## Ta4P5 [I4/m, No. 87]
DFT-r2SCAN results
density of states within about 0.2 eV of the Fermi level: 0.442 states/eV per atom